rev-vdW-DF2 run on clean Si(111)-2×2 with adatoms, band of the symmetric Si-H stretch of SiH3 bonded to Si (one mode per cell) at the reacting site after the step SiH4(g) → SiH3* + H* (at an adatom and the nearest rest atom (bare Si and bare Si)), 1.5 nm² cell (remark: the product may have lower forms) finished: harmonic wavenumber = 2117 cm-1
rev-vdW-DF2 run on surface-bound atomic silicon on ruthenium (0001), 1.7 Si/nm², most stable site finished: height of Si above the clean surface's top atoms = 1.73 Å, distance from Si to the nearest Ru = 2.36 Å, Bader charge of Si = 0.50 e
r²SCAN run on α-quartz SiO2 in P3_221, No. 154, Mg–P complex (Mg_Si–P_Si), charge -1, atom: P with 4 O at 1.47 to 1.56 Å, part of the defect finished: Bader charge of P (ground state) = 3.79 e
r²SCAN run on H interstitial in 1:3:2 (In:Ga:Zn) amorphous In-Ga-Zn oxide, N = 168 atoms, sample 2, E_F − E_CBM = 0, with respect to ½H2 (remark: a learned potential made the glass; the activation energy is too high, to judge by measurements) finished: lowest formation energy plus long-range migration barrier (charge +1) = 0.42 eV
HSE06-D3(BJ)//r²SCAN+rVV10 run on amorphous AlF3, reaction Al(C2H5)* + F* + C2H6(g) → Al(C2H5)2* + HF(g) at a top Al atom (originally bonded to 5 F), 1.39 nm² surface cell (remark: not checked against measurements; a state may be metastable; one site of one small amorphous model) finished: reaction energy of the ligand's uptake = 2.89 eV
PBE0-D3(BJ)//ωB97X-D3(BJ) run on process SnH(CF3)(g) + e⁻ → Sn(CF3)(g) + H⁺(g) + 2e⁻ (remark: not checked against measurements) finished: thermochemical threshold energy at 0 K = 16.13 eV
HISS run on Ge dangling bond with three Ge back-bonds in the near-interface region of Ge(001) covered by SiO2, Ge side of interface 1, d = 0.7 Å (remark: one site in one model; the same calculation in HSE06 failed its lab check on Si and SiC) finished: transition level above valence band of Ge (0/-1) = 0.23 eV
optB88-vdW//r²SCAN+rVV10 run on amorphous Si3N4 surface with 4.3 NH2 nm⁻² and 4.3 NH nm⁻², tetrakis(dimethylamido)hafnium adsorbed on a full inhibitor layer of acetylacetone (enol) (bound by Hacac + NH2* → C5H7O2* + NH3; 3.4 per nm²), less one molecule per cell,, 1.16 nm² supercell (remark: not checked against measurements; one patch of a glass that a learned potential made; the slab has a lower form) finished: molecular adsorption energy (negative if bound) = -1.22 eV
rev-vdW-DF2 run on atomic Cl adsorbed on Si-terminated hexagonal MoSi2(10-11) finished: shortest bond from adsorbate Cl to surface Si = 2.23 Å, shortest bond from adsorbate Cl to surface Mo = 2.60 Å
rev-vdW-DF2 run on bare monoclinic ZrO2(-111), ordered monolayer of the phosphonic acid C11H25O3P (R-PO(OH)2 → RPO3H* + H*, R = undecyl, H* on a surface anion) (remark: not checked against measurements; a small difference, which magnifies errors; at one density or more, a proton has passed between the heads, so the equation gives their average form; at one density or more, protons moved, so the layer isn't quite the equation's product) finished: reaction energy per added molecule (on going from 2.25 to 4.51 per nm², negative if favourable) = -2.5 eV
rev-vdW-DF2//r²SCAN+rVV10 run on clean Mo(110), reaction Ta(NMe2)5 → TaC8H23N4* + C2H6N* + H* (in which further bonds part too; Ta(NMe2)5 = pentakis(dimethylamido)tantalum), 1.12 nm² supercell (remark: r2SCAN+rVV10 missed its lab check on barriers; a lower path may exist; other bonds change too) finished: transition-state energy (relative to the separated reactants) = -1.84 eV
HSE06 run on anatase TiO2, interstitial K atom, chemical potentials referenced to the elemental phases (remark: a lower state may be missing; not checked against measurements) finished: formation energy with Fermi level in mid gap = 1.46 eV, most stable charge with Fermi level in mid gap = 1 e, formation energy with Fermi level at valence band top (charge +1) = -0.38 eV